First-principles data

Within PBEsol, the (100) surface of Ta3Mo (C2/m) (9.2 Å film) is found to have a surface energy γ of 2.74 J/m2.
A neutral copper vacancy defect (v_Cu) (site 4 of 6) in γ-Cu₉Al₄ (Al-rich limit, 52-atom supercell) was studied in optB86b-vdW (remark: doubtful: it includes the strain energy of another functional's geometry), where its formation enthalpy equals 0.42 eV.
Within rMS-RPBEl, the (100) surface of BaCrO4 (Pnma) (4.5 Å film) is found to have an electron affinity χ of 3.27 eV.
Within HSE06, a neutral selenium vacancy defect (v_Se) in CdZn₂SeTe₂ (I-4m2) (relative to the pure elements, supercell of 30 atoms) (remark: doubtful: it includes the strain energy of another functional's geometry) is found to have a formation enthalpy of 3.41 eV.